1. ZnCuNiTi (space group F-43m, no. 216), Pt-on-Cu substitution, substituted fraction x = 1/8: r²SCAN lattice constant a 5.895 Å, average distance from the dopant site to its 8 nearest neighbors 2.603 Å, volumetric strain based on volume per atom 0.983 %
2. Mo5Ta2 (space group R-3m, no. 166), (10-11) facet, 3.8 Å thick film: PBEsol specific surface energy 3.34 J m-2
3. RbNaPb2As2 (space group P3m1): r²SCAN+SOC theoretical max. energy gap near E_F 0.266 eV, theoretical ε(lowest unoccupied) − ε(highest occupied) 0.266 eV
4. ordered W0.75Mo0.25O2 (space group Cm, no. 8), neutral W vacancy (site 3 of 3), 36-atom supercell: r²SCAN+rVV10 density of states within about 0.4 eV of the Fermi energy 0.131 states/eV per atom
5. Sc5As2Se2 (space group Cmce, no. 64), Lu-on-Sc substitution (next to 4 As and 2 Se), substituted fraction x = 1/20: OFR2 density of states within about 0.4 eV of the Fermi energy 0.777 states/eV per atom
6. OsRb2F6 (space group Fm-3m, no. 225), (110) facet, 12.2 Å thick film: r²SCAN+D3(BJ)-ATM ionization potential 4.65 eV
7. RhAsS (space group Pca21, no. 29), (010) facet, 17.3 Å thick film: PBEsol+DMFT maximum PM-phase persistent d-shell moment 0.042 Bohr magnetons, max. instantaneous d moment 1.194 Bohr magnetons
8. GaIn3NAs3 (space group P1, no. 1), Pb-on-Ga substitution, substituted fraction x = 1/4: HSE06 ΔE_sub 1.50 eV
9. HfTi3As2P2 (space group P3m1), Se substituting for P (next to 6 Ti), 1 in 8: r²SCAN density of states within about 0.4 eV of the Fermi energy 0.380 states/eV per atom
10. VCrFe4Pt18 (space group I4/mmm): PBEsol (remark: not the ground state) net magnetic moment μ 0.89 μB/atom
11. NiV7 (space group I4/mmm, no. 139), Cu-on-Ni substitution, substituted fraction x = 1/4: OFR2 (remark: doubtful: it includes the strain energy of another functional's geometry) ΔE_sub 0.85 eV
12. Zr2TiS6 (space group P-3m1), P substituting for S (site 2 of 3), 1 in 24: r²SCAN+D3(BJ) lattice constant a 3.594 Å, unit-cell edge length c 17.15 Å, average distance from the dopant site to its 3 nearest neighbors 2.581 Å, volumetric strain based on volume per atom -1.126 %
13. NiPd3Fe2, (100) thin film, film thickness ca. 12 Å, Miller indices {112} in the underlying tetragonal lattice, Co substitution at the outermost Fe positions: HSE06 net magnetic moment μ 1.32 μB/atom
14. ScRbCs2F6 (space group Fm-3m, no. 225): HSE06 V/N 21.1 A^3/atom
15. SnCo, (10-10) thin film, about 10 Å thick, with lead in place of the outermost tin: PBEsol density of states within about 0.2 eV of the Fermi energy 1.162 states/eV per atom, spin polarisation near the Fermi level -15.29 %, max. atomic spin moment m_s 0.490 Bohr magnetons
16. Ti2Nb2CN3 (space group P4mm), P substituting for N (site 3 of 3), 1 in 12: HSE06 (remark: doubtful: the cell isn't fully relaxed) density of states within about 0.4 eV of the Fermi energy 0.350 states/eV per atom